DFT results

PBE0-D3(BJ) on r2SCAN+rVV10 geometries run on non-crystalline Al3O3N, reaction Al-O + HBr → Al-Br + H-O of one molecule with one Al-O bond, cleavage of one typical 1.79 Å bond between the attacked Al (bonded to 2 O, 2 N) and O (bonded to 3 Al, at 119° and 139° to the cleaved bond) (remark: a learned potential made the glass) finished: theoretical gamma-point energy gap of the simulation cell before exposure to the molecule = 5.47 eV
PBE0-D3(BJ) on r2SCAN+rVV10 geometries run on amorphous GeSe2, reaction Ge-Se + NH3 → Ge-NH2 + H-Se of one molecule with one Ge-Se bond, at one 2.4 Å bond picked as typical, with the attacked Ge bonded to 4 Se, and the leaving Se to 2 Ge at an angle of 101° to the bond (remark: a learned potential made the glass; the highest of 2 saddles; a higher saddle may lie on the way) finished: theoretical Eg (Γ point, TS) = 2.28 eV
PBE0-D3(BJ) on r2SCAN+rVV10 geometries run on non-crystalline Si2N2O, reaction Si-N + H2S → Si-SH + H-N of one molecule with one Si-N bond, cleavage of one typical 1.69 Å bond between the attacked Si (bonded to 3 N, 1 O) and N (bonded to 3 Si, at 121° and 139° to the cleaved bond) (remark: a learned potential made the glass) finished: theoretical gamma-point energy gap of the simulation cell before exposure to the molecule = 5.38 eV, theoretical Γ-point band gap of the supercell in the pre-reaction complex = 5.28 eV
PBE0-D3(BJ) on r2SCAN+rVV10 geometries run on non-crystalline La2Si2O7, reaction Si-O + HCl → Si-Cl + H-O of one molecule with one Si-O bond, single site picked for low TS energy, d(Si–O) = 1.61 Å, attacked Si coordination 4 O, leaving O coordination 1 Si + 2 La, angles to the bond at that O = 99°, 109° (remark: a learned potential made the glass; the molecule falls apart with no barrier; the attacked bond doesn't fully break) finished: theoretical supercell band gap at Γ in the product state = 6.70 eV
PBE0-D3(BJ) on r2SCAN+rVV10 geometries run on non-crystalline InGaZnO4, reaction Ga-O + CH3OH → Ga-OCH3 + H-O of one molecule with one Ga-O bond, Ga–O scission at a site chosen as representative, 2.01 Å bond, target Ga bound to 5 O, leaving-group O shared by 2 Ga and 2 Zn at 89°, 106° and 126° to the cleaved bond (remark: a learned potential made the glass) finished: theoretical gamma-point energy gap of the simulation cell before exposure to the molecule = 3.42 eV
PBE0-D3(BJ) on r2SCAN+rVV10 geometries run on non-crystalline TiO2, reaction Ti-O + CH3OH → Ti-OCH3 + H-O of one molecule with one Ti-O bond, attack on Ti bonded to 6 O, cleaving one typical 1.95 Å bond to O that links 3 Ti, at 107° and 135° to that bond (remark: a learned potential made the glass; the attacked bond doesn't fully break) finished: theoretical supercell band gap at Γ in the product state = 4.93 eV
PBE0-D3(BJ) on r2SCAN+rVV10 geometries run on amorphous AlN, reaction Al-N + CH3OH → Al-OCH3 + H-N of one molecule with one Al-N bond, at one 1.83 Å bond picked for a low product, with the attacked Al bonded to 4 N, and the leaving N to 3 Al at angles of 116° and 136° to the bond (remark: a learned potential made the glass; the molecule falls apart with no barrier) finished: theoretical supercell band gap at Γ in the product state = 4.33 eV
PBE0-D3(BJ) on r2SCAN+rVV10 geometries run on non-crystalline Ga2O3, reaction Ga-O + HBr → Ga-Br + H-O of one molecule with one Ga-O bond, for cleavage of one 1.79 Å bond chosen for its low transition- and final-state energies, with attack on Ga bound to 4 O and the leaving O bridging 2 Ga at 103° (remark: a learned potential made the glass) finished: theoretical gamma-point energy gap of the simulation cell before exposure to the molecule = 4.58 eV
PBE0-D3(BJ) on r2SCAN+rVV10 geometries run on OSG network (SiCOH) of composition Si32C16O48H32 whose bridging units are 25% CH2, reaction Si-C + CH3OH → Si-OCH3 + H-C of one molecule with one Si-C bond, for one representative 1.86 Å Si–C bond, attacked Si coordinated by 2 O and 2 C, leaving C by 2 H and 2 Si, at 108°, 110° and 118° to the breaking bond (remark: the glass is a bond-switching model) finished: theoretical gamma-point energy gap of the simulation cell before exposure to the molecule = 7.01 eV, theoretical Γ-point band gap of the supercell in the pre-reaction complex = 7.07 eV, theoretical Eg (Γ point, TS) = 6.55 eV, theoretical supercell band gap at Γ in the product state = 7.03 eV
PBE0-D3(BJ) on r2SCAN+rVV10 geometries run on organosilicate glass (SiCOH) in porous form (methyl:Si = 2:3, cell formula Si27C18O45H54), reaction Si-O + CH3OH → Si-OCH3 + H-O of one molecule with one Si-O bond, for a single site chosen for its low-energy product, bond length 1.63 Å, the Si under attack bound to 3 O and 1 C and the departing O to 2 Si at 138° to that bond (remark: the glass is a bond-switching model) finished: theoretical gamma-point energy gap of the simulation cell before exposure to the molecule = 7.82 eV, theoretical Γ-point band gap of the supercell in the pre-reaction complex = 6.79 eV, theoretical supercell band gap at Γ in the product state = 7.80 eV
PBE0-D3(BJ) on r2SCAN+rVV10 geometries run on amorphous SiOₓ with x = 1.75 (modelled as Si40O70), reaction Si-Si + HCl → Si-Cl + H-Si of one molecule with one Si-Si bond, at one 2.34 Å bond picked as typical, with the attacked Si bonded to 3 O and 1 Si, and the leaving Si to 3 O and 1 Si at angles of 102°, 115° and 120° to the bond (remark: the glass is a bond-switching model; the highest of 2 saddles) finished: theoretical Eg (Γ point, TS) = 6.27 eV
PBE0-D3(BJ) on r2SCAN+rVV10 geometries run on amorphous SrTiO3, reaction Ti-O + NH3 → Ti-NH2 + H-O of one molecule with one Ti-O bond, at one 1.92 Å bond picked as typical, with the attacked Ti bonded to 5 O, and the leaving O to 3 Ti and 2 Sr at angles of 84°, 92°, 102° and 114° to the bond (remark: a learned potential made the glass) finished: theoretical gamma-point energy gap of the simulation cell before exposure to the molecule = 5.25 eV, theoretical Γ-point band gap of the supercell in the pre-reaction complex = 5.30 eV